PBEsol on HSE06 geometries run on monoclinic hafnium dioxide, pair made of Y on the Hf site and F on the O site (Y(Hf)–F(O)), charge +1, spin 1/2, on the O site with 3 Hf at a mean 2.08 Å, about C1 symmetry, nucleus: Y with 6 O at 2.15 to 2.40 Å and 1 F at 2.23 Å, part of the defect, 2.4 Å from the atom with the most spin finished: Voronoi spin population of the atom = 0.000 electrons